DFT (PBEsol) run on SiC2N4 [Pn-3m], (111)-plane biaxial strain: +3.6%, cell clamped out of plane finished: photon energy at which the absorption coefficient reaches 10 μm⁻¹ = 4.194 eV, reflectivity R(λ = 589 nm) = 8.029 %, refractive index at 589 nm = 1.791, extinction coefficient at 589 nm = 0.000, refractive index at 193 nm = 0.990, extinction coefficient at 193 nm = 1.071
TASK run on cinnabar-type mercury selenide [P3221] finished: photon energy at which the absorption coefficient reaches 10 μm⁻¹ = 2.672 eV, reflectivity R(λ = 589 nm) = 28.87 %, refractive index at 589 nm = 3.320, extinction coefficient at 589 nm = 0.097, refractive index at 193 nm = 1.058, extinction coefficient at 193 nm = 1.378; vs experiment: HgSe (F-43m): refractive index 3.46 (at 589 nm)
HSE06 hybrid DFT run on Ba2OTe [P4/nmm], biaxially strained by -1% in the (001) plane finished: photon energy at which the absorption coefficient reaches 10 μm⁻¹ = 3.678 eV, reflectivity R(λ = 589 nm) = 15.46 %, refractive index at 589 nm = 2.296, extinction coefficient at 589 nm = 0.000, refractive index at 193 nm = 1.913, extinction coefficient at 193 nm = 1.436
r2SCAN meta-GGA run on Ti3Ni3GeSi2 [Imm2], constrained to the Ti3Pt3GeSi2 lattice finished: photon energy at which the absorption coefficient reaches 10 μm⁻¹ = 1.318 eV, reflectivity R(λ = 589 nm) = 56.42 %, refractive index at 589 nm = 4.777, extinction coefficient at 589 nm = 3.237, refractive index at 193 nm = 1.194, extinction coefficient at 193 nm = 2.163
DFT (PBEsol) run on Pd2PtHg2O8 [C2/m] finished: photon energy at which the absorption coefficient reaches 10 μm⁻¹ = 1.390 eV, reflectivity R(λ = 589 nm) = 31.51 %, refractive index at 589 nm = 3.235, extinction coefficient at 589 nm = 0.978, refractive index at 193 nm = 1.028
r2SCAN+D3(BJ) run on BiTeF [P3m1] finished: photon energy at which the absorption coefficient reaches 10 μm⁻¹ = 2.270 eV, reflectivity R(λ = 589 nm) = 36.93 %, refractive index at 589 nm = 4.079, extinction coefficient at 589 nm = 0.270, refractive index at 193 nm = 0.748, extinction coefficient at 193 nm = 1.597
DD-RSH-CAM run on zinc oxide [P3m1], +2.4% [11-20] uniaxial strain finished: photon energy at which the absorption coefficient reaches 10 μm⁻¹ = 3.413 eV, reflectivity R(λ = 589 nm) = 9.779 %, refractive index at 589 nm = 1.910, extinction coefficient at 589 nm = 0.000, refractive index at 193 nm = 1.848, extinction coefficient at 193 nm = 0.331; vs experiment: unstrained ZnO (P63mc): refractive index 2 (visible)
rev-vdW-DF2 run on carbon ditelluride [Cmce] finished: photon energy at which the absorption coefficient reaches 10 μm⁻¹ = 0.994 eV, reflectivity R(λ = 589 nm) = 42.42 %, refractive index at 589 nm = 3.288, extinction coefficient at 589 nm = 2.111, refractive index at 193 nm = 2.087, extinction coefficient at 193 nm = 1.273